Simulation summary

We ran G0W0@ωB97X-D3(BJ)//ωB97X-D3(BJ) on gaseous MoCl3(PMe3) (name: trichloro(trimethylphosphine)molybdenum) (remark: not checked against measurements; a ground state's spin is unsure) and found that its IE of occupied level 13, numbered from the top with degenerate levels merged is 12.7 eV, its IE of occupied level 14, numbered from the top with degenerate levels merged is 13.1 eV, its IE of occupied level 15, numbered from the top with degenerate levels merged is 13.2 eV, its IE of occupied level 16, numbered from the top with degenerate levels merged is 14.7 eV, its IE of occupied level 17, numbered from the top with degenerate levels merged is 15.3 eV and its IE of occupied level 18, numbered from the top with degenerate levels merged is 15.9 eV.